DFT results

Q: What does r2SCAN + spin-orbit coupling give for Li<sub>3</sub>PbF<sub>7</sub> (Cm)?
A: The valence-band spin splitting Δ<sub>v</sub> is 0.00 meV and the conduction-band spin splitting Δ<sub>c</sub> is 0.00 meV.

Q: What does r2SCAN + spin-orbit coupling give for K3Ag3Bi2 (R-3m)?
A: The valence-band spin splitting Δ<sub>v</sub> is 0.00 meV, the linear-in-k valence-band spin-splitting parameter is 0.00 eV Å, the conduction-band spin splitting Δ<sub>c</sub> is 0.00 meV and the spin-splitting parameter α of the conduction band is 0.00 eV Å.

Task: estimate the r2SCAN + spin-orbit coupling result for silver selenite (Ag<sub>2</sub>SeO<sub>3</sub>) (P2<sub>1</sub>/c).
Answer: valence-band spin splitting Δ<sub>v</sub> 0.00 meV, linear-in-k valence-band spin-splitting parameter 0.00 eV Å, conduction-band spin splitting Δ<sub>c</sub> 0.00 meV and spin-splitting parameter α of the conduction band 0.00 eV Å

Task: estimate the r2SCAN + spin-orbit coupling result for In<sub>3</sub>Al<sub>13</sub>S<sub>21</sub> (Cm).
Answer: valence-band spin splitting Δ<sub>v</sub> 2 meV and conduction-band spin splitting Δ<sub>c</sub> 31 meV

Task: estimate the r2SCAN + spin-orbit coupling result for LaBiO2Cl2 (P4mm).
Answer: valence-band spin splitting Δ<sub>v</sub> 11 meV, linear-in-k valence-band spin-splitting parameter 0.21 eV Å, conduction-band spin splitting Δ<sub>c</sub> 140 meV and spin-splitting parameter α of the conduction band 1.2 eV Å

Task: estimate the r2SCAN + spin-orbit coupling result for sodium sulfide (Na<sub>2</sub>S) (P6<sub>3</sub>/mmc).
Answer: valence-band spin splitting Δ<sub>v</sub> 0.00 meV, linear-in-k valence-band spin-splitting parameter 0.00 eV Å, conduction-band spin splitting Δ<sub>c</sub> 0.00 meV and spin-splitting parameter α of the conduction band 0.00 eV Å

Task: estimate the r2SCAN + spin-orbit coupling result for NpTaO<sub>6</sub> (C2/m).
Answer: valence-band spin splitting Δ<sub>v</sub> 0.00 meV, linear-in-k valence-band spin-splitting parameter 0.00 eV Å, conduction-band spin splitting Δ<sub>c</sub> 0.00 meV and spin-splitting parameter α of the conduction band 0.00 eV Å

Q: What does r2SCAN + spin-orbit coupling give for C<sub>12</sub>H<sub>13</sub>Cl<sub>3</sub>O (P2<sub>1</sub>)?
A: The valence-band spin splitting Δ<sub>v</sub> is 0.00 meV and the conduction-band spin splitting Δ<sub>c</sub> is 0.00 meV.

Task: estimate the r2SCAN + spin-orbit coupling result for AlPSe (P21/m).
Answer: valence-band spin splitting Δ<sub>v</sub> 0.00 meV, linear-in-k valence-band spin-splitting parameter 0.00 eV Å, conduction-band spin splitting Δ<sub>c</sub> 0.00 meV and spin-splitting parameter α of the conduction band 0.00 eV Å

Task: estimate the r2SCAN + spin-orbit coupling result for Tl2SrSiO4 (Pmn21).
Answer: valence-band spin splitting Δ<sub>v</sub> 0.00 meV, linear-in-k valence-band spin-splitting parameter 0.14 eV Å, conduction-band spin splitting Δ<sub>c</sub> 0.00 meV and spin-splitting parameter α of the conduction band 0.21 eV Å

Task: estimate the r2SCAN + spin-orbit coupling result for Li(N2H4)2(BH4) (Pca21).
Answer: valence-band spin splitting Δ<sub>v</sub> 0.00 meV and conduction-band spin splitting Δ<sub>c</sub> 0.00 meV

Task: estimate the r2SCAN + spin-orbit coupling result for Li<sub>2</sub>YbGeO<sub>2</sub>S<sub>2</sub> (C2).
Answer: valence-band spin splitting Δ<sub>v</sub> 14 meV, conduction-band spin splitting Δ<sub>c</sub> 0.00 meV and spin-splitting parameter α of the conduction band 0.13 eV Å

Q: What does r2SCAN + spin-orbit coupling give for RaAt<sub>2</sub> (Fm-3m)?
A: The valence-band spin splitting Δ<sub>v</sub> is 0.00 meV, the linear-in-k valence-band spin-splitting parameter is 0.00 eV Å, the conduction-band spin splitting Δ<sub>c</sub> is 0.00 meV and the spin-splitting parameter α of the conduction band is 0.00 eV Å.

Q: What does r2SCAN + spin-orbit coupling give for C<sub>2</sub>H<sub>9</sub>N<sub>4</sub>NaO<sub>3</sub>S (P-1)?
A: The valence-band spin splitting Δ<sub>v</sub> is 0.00 meV, the linear-in-k valence-band spin-splitting parameter is 0.00 eV Å, the conduction-band spin splitting Δ<sub>c</sub> is 0.00 meV and the spin-splitting parameter α of the conduction band is 0.00 eV Å.

Q: What does r2SCAN + spin-orbit coupling give for CuCNH2S2 (P212121)?
A: The valence-band spin splitting Δ<sub>v</sub> is 6 meV, the linear-in-k valence-band spin-splitting parameter is 0.08 eV Å and the conduction-band spin splitting Δ<sub>c</sub> is 2 meV.

Q: What does r2SCAN + spin-orbit coupling give for KBi<sub>2</sub>CuS<sub>4</sub> (Cmc2<sub>1</sub>)?
A: The valence-band spin splitting Δ<sub>v</sub> is 1 meV, the linear-in-k valence-band spin-splitting parameter is 0.09 eV Å, the conduction-band spin splitting Δ<sub>c</sub> is 100 meV and the spin-splitting parameter α of the conduction band is 1.2 eV Å.

Q: What does r2SCAN + spin-orbit coupling give for Cs<sub>2</sub>Be<sub>3</sub>Se<sub>4</sub> (Ibam)?
A: The valence-band spin splitting Δ<sub>v</sub> is 0.00 meV, the linear-in-k valence-band spin-splitting parameter is 0.00 eV Å, the conduction-band spin splitting Δ<sub>c</sub> is 0.00 meV and the spin-splitting parameter α of the conduction band is 0.00 eV Å.

Task: estimate the r2SCAN + spin-orbit coupling result for NaBaSb (P-62m).
Answer: valence-band spin splitting Δ<sub>v</sub> 0.00 meV and conduction-band spin splitting Δ<sub>c</sub> 0.00 meV

Task: estimate the r2SCAN + spin-orbit coupling result for LiSbBr<sub>4</sub> (P2/m).
Answer: valence-band spin splitting Δ<sub>v</sub> 0.00 meV, linear-in-k valence-band spin-splitting parameter 0.00 eV Å, conduction-band spin splitting Δ<sub>c</sub> 0.00 meV and spin-splitting parameter α of the conduction band 0.00 eV Å

Q: What does r2SCAN + spin-orbit coupling give for FrCu<sub>3</sub>S<sub>2</sub> (P-3m1)?
A: The valence-band spin splitting Δ<sub>v</sub> is 0.00 meV, the linear-in-k valence-band spin-splitting parameter is 0.00 eV Å, the conduction-band spin splitting Δ<sub>c</sub> is 0.00 meV and the spin-splitting parameter α of the conduction band is 0.00 eV Å.

Task: estimate the r2SCAN + spin-orbit coupling result for RaSb<sub>2</sub>F<sub>12</sub> (C2).
Answer: valence-band spin splitting Δ<sub>v</sub> 4 meV and conduction-band spin splitting Δ<sub>c</sub> 0.00 meV

Q: What does r2SCAN + spin-orbit coupling give for BiInTeO<sub>6</sub> (P-31c)?
A: The valence-band spin splitting Δ<sub>v</sub> is 0.00 meV, the linear-in-k valence-band spin-splitting parameter is 0.00 eV Å, the conduction-band spin splitting Δ<sub>c</sub> is 0.00 meV and the spin-splitting parameter α of the conduction band is 0.00 eV Å.

Q: What does r2SCAN + spin-orbit coupling give for NaAlGeSe<sub>3</sub> (P2<sub>1</sub>/m)?
A: The valence-band spin splitting Δ<sub>v</sub> is 0.00 meV, the linear-in-k valence-band spin-splitting parameter is 0.00 eV Å, the conduction-band spin splitting Δ<sub>c</sub> is 0.00 meV and the spin-splitting parameter α of the conduction band is 0.00 eV Å.

Task: estimate the r2SCAN + spin-orbit coupling result for Ce<sub>2</sub>N<sub>2</sub>Se (P-3m1).
Answer: valence-band spin splitting Δ<sub>v</sub> 0.00 meV, linear-in-k valence-band spin-splitting parameter 0.00 eV Å, conduction-band spin splitting Δ<sub>c</sub> 0.00 meV and spin-splitting parameter α of the conduction band 0.00 eV Å

Task: estimate the r2SCAN + spin-orbit coupling result for MgHfWO<sub>6</sub> (P4<sub>2</sub>nm).
Answer: valence-band spin splitting Δ<sub>v</sub> 0.00 meV and conduction-band spin splitting Δ<sub>c</sub> 21 meV

Q: What does r2SCAN + spin-orbit coupling give for Rb3K4LiCl8 (C2/m)?
A: The valence-band spin splitting Δ<sub>v</sub> is 0.00 meV, the linear-in-k valence-band spin-splitting parameter is 0.00 eV Å, the conduction-band spin splitting Δ<sub>c</sub> is 0.00 meV and the spin-splitting parameter α of the conduction band is 0.00 eV Å.

Q: What does r2SCAN + spin-orbit coupling give for Ba<sub>4</sub>BiSbO<sub>8</sub> (Cmmm)?
A: The valence-band spin splitting Δ<sub>v</sub> is 0.00 meV, the linear-in-k valence-band spin-splitting parameter is 0.00 eV Å, the conduction-band spin splitting Δ<sub>c</sub> is 0.00 meV and the spin-splitting parameter α of the conduction band is 0.00 eV Å.

Q: What does r2SCAN + spin-orbit coupling give for BaCa<sub>2</sub>MoN<sub>4</sub> (Pbca)?
A: The valence-band spin splitting Δ<sub>v</sub> is 0.00 meV, the linear-in-k valence-band spin-splitting parameter is 0.00 eV Å, the conduction-band spin splitting Δ<sub>c</sub> is 0.00 meV and the spin-splitting parameter α of the conduction band is 0.00 eV Å.

Q: What does r2SCAN + spin-orbit coupling give for CeOBr<sub>2</sub> (P6<sub>3</sub>/mmc)?
A: The valence-band spin splitting Δ<sub>v</sub> is 0.00 meV, the linear-in-k valence-band spin-splitting parameter is 0.00 eV Å, the conduction-band spin splitting Δ<sub>c</sub> is 0.00 meV and the spin-splitting parameter α of the conduction band is 0.00 eV Å.

Task: estimate the r2SCAN + spin-orbit coupling result for Zn(NO<sub>3</sub>)<sub>2</sub>·2H<sub>2</sub>O (P2<sub>1</sub>/c).
Answer: valence-band spin splitting Δ<sub>v</sub> 0.00 meV, linear-in-k valence-band spin-splitting parameter 0.00 eV Å, conduction-band spin splitting Δ<sub>c</sub> 0.00 meV and spin-splitting parameter α of the conduction band 0.00 eV Å

Task: estimate the r2SCAN + spin-orbit coupling result for Mg<sub>2</sub>HgTe<sub>3</sub> (Cc).
Answer: valence-band spin splitting Δ<sub>v</sub> 0.00 meV, linear-in-k valence-band spin-splitting parameter 0.10 eV Å, conduction-band spin splitting Δ<sub>c</sub> 0.00 meV and spin-splitting parameter α of the conduction band 0.10 eV Å

Task: estimate the r2SCAN + spin-orbit coupling result for CuCoZrS<sub>4</sub> (Imma).
Answer: valence-band spin splitting Δ<sub>v</sub> 0.00 meV, linear-in-k valence-band spin-splitting parameter 0.00 eV Å, conduction-band spin splitting Δ<sub>c</sub> 0.00 meV and spin-splitting parameter α of the conduction band 0.00 eV Å